First-principles data

| crystal | space group | system | functional | result |
|---|---|---|---|---|
| MgZn6Ga2 intermetallic | #71 | neutral vacancy on the Ga sublattice (VGa), 27-atom simulation cell, with respect to the elemental phases | r2SCAN | formation energy E_f -0.14 eV |
| Ba2PdPH (010) surface | #11 | 8.8 Å slab | PET-OMAD-S (machine-learned potential) | surface energy per unit area 0.60 J/m² |